[Stillinger-Weber (force field)] orthorhombic Cd₂HgS₂Te in Imm2, No. 44: softest optical mode frequency at q = 0 (negative if unstable) = 67.58 1/cm
[DFT-PBEsol] Pt5Zn2Al in Pbam: softest optical mode frequency at q = 0 (negative if unstable) = 39.79 1/cm
[DFT-PBEsol] rhombohedral Nb₄Rh in R-3m, No. 166: softest optical mode frequency at q = 0 (negative if unstable) = 145.8 1/cm
[DFT-PBEsol] monoclinic La₃Co₂Ni₄ in C2/m, No. 12: softest optical mode frequency at q = 0 (negative if unstable) = 72.31 1/cm
[DFT-PBEsol] Ti3S in Cmcm: softest optical mode frequency at q = 0 (negative if unstable) = 140.2 1/cm
[rVV10] monoclinic ZrTiSe₂Te₂ in P2/m, No. 10: softest optical mode frequency at q = 0 (negative if unstable) = -71.25 1/cm
[DFT-PBEsol] tetragonal Zr₄FeGa in P4/mcc, No. 124: softest optical mode frequency at q = 0 (negative if unstable) = 68.08 1/cm
[DFT-PBEsol] hexagonal Nb₄InC₂Bi in P-6m2, No. 187: softest optical mode frequency at q = 0 (negative if unstable) = 64.42 1/cm
[PET-OMat-S (machine-learned potential)] monoclinic ScBi₂S₄Cl in C2/m, No. 12: softest optical mode frequency at q = 0 (negative if unstable) = 39.98 1/cm
[PET-MAD-S 1.6 (machine-learned potential)] rhombohedral BaCu₄P₂ in R-3m, No. 166: softest optical mode frequency at q = 0 (negative if unstable) = 70.06 1/cm
[MACE-MPA-0+D3(BJ) (machine-learned potential)] monoclinic HfSnPtSe₆ in Cm, No. 8: softest optical mode frequency at q = 0 (negative if unstable) = 44.42 1/cm
[EAM (force field)] PdCu2Al in F-43m: softest optical mode frequency at q = 0 (negative if unstable) = 144.6 1/cm
[PET-MAD-S 1.6 (machine-learned potential)] orthorhombic Au₃Ag₂In in Pmmn, No. 59: softest optical mode frequency at q = 0 (negative if unstable) = 36.29 1/cm
[DFT-PBEsol] monoclinic Co₂PdNi₆ in C2/m, No. 12: softest optical mode frequency at q = 0 (negative if unstable) = 122.9 1/cm
[PET-MAD-S 1.6 (machine-learned potential)] hexagonal Hf₂ZrNbN₄ in P-6m2, No. 187: softest optical mode frequency at q = 0 (negative if unstable) = 91.39 1/cm
[DFT-PBEsol] rhombohedral SrIr₂CuGa₄ in R-3m, No. 166: softest optical mode frequency at q = 0 (negative if unstable) = 54.09 1/cm
[MACE-MPA-0 (machine-learned potential)] rhombohedral MnCo₃ in R-3m, No. 166: softest optical mode frequency at q = 0 (negative if unstable) = 105.6 1/cm
[PET-OMat-S (machine-learned potential)] tetragonal CaCoNiGe₂ in I-4m2, No. 119: softest optical mode frequency at q = 0 (negative if unstable) = 115.1 1/cm
[DFT-PBEsol] CoPtNi3Al3 in P4mm: softest optical mode frequency at q = 0 (negative if unstable) = 94.77 1/cm
[DFT-PBEsol] tetragonal LaZnSi in I4₁md, No. 109: softest optical mode frequency at q = 0 (negative if unstable) = 98.50 1/cm
[DFT-PBEsol] orthorhombic MgLa₃Pt₂AuIn₂ in Amm2, No. 38: softest optical mode frequency at q = 0 (negative if unstable) = 61.44 1/cm
[DFT-PBEsol] rhombohedral BeCd₃S₂Te₂ in R3m, No. 160: softest optical mode frequency at q = 0 (negative if unstable) = 23.28 1/cm
[DFT-PBEsol] cubic ScPtAgZn in F-43m, No. 216: softest optical mode frequency at q = 0 (negative if unstable) = 88.79 1/cm
[PET-OMat-S (machine-learned potential)] trigonal PtPd₂Te₃Se₃ in P3m1, No. 156: softest optical mode frequency at q = 0 (negative if unstable) = 25.68 1/cm
[DFT-PBEsol] monoclinic Zr₂RhAu₆ in C2/m, No. 12: softest optical mode frequency at q = 0 (negative if unstable) = 66.34 1/cm
[PET-OMat-S (machine-learned potential)] tetragonal Mn₅ZnGa₄ in P4/mmm, No. 123: softest optical mode frequency at q = 0 (negative if unstable) = 59.79 1/cm
[DFT-PBEsol] V5MnRu6 in Cmmm (remark: not the ground state): softest optical mode frequency at q = 0 (negative if unstable) = 59.52 1/cm
[PET-MAD-S 1.6 (machine-learned potential)] orthorhombic Pt₅Al in Cmmm, No. 65: softest optical mode frequency at q = 0 (negative if unstable) = 83.69 1/cm
[MACE-MPA-0 (machine-learned potential)] triclinic Pt₄Cu₅Al in P-1, No. 2: softest optical mode frequency at q = 0 (negative if unstable) = 67.42 1/cm
[DFT-PBEsol] tetragonal Y₂HfGa₂ in P4/mbm, No. 127: softest optical mode frequency at q = 0 (negative if unstable) = 56.71 1/cm
[DFT-PBEsol] orthorhombic Zr₂AlSi₂ in Immm, No. 71: softest optical mode frequency at q = 0 (negative if unstable) = 131.7 1/cm
[DFT-PBEsol] tetragonal MoNiCu₂ in P4mm, No. 99: softest optical mode frequency at q = 0 (negative if unstable) = 136.3 1/cm